Computed values

crystal, system, functional, remark, mean reaction energy (from zero up to this coverage) [eV]
initially bare a-InGaZnO4 after replacement of 1.7 O/nm² with Cl (2 Cl per O replaced), "reaction O(surface) + Cl2(g) → 2 Cl(surface) + 1/2 O2(g), periodic surface cell, 1.16 nm² in area", HSE06//r2SCAN+rVV10, not checked against measurements; one patch of a glass that a learned potential made, -1.99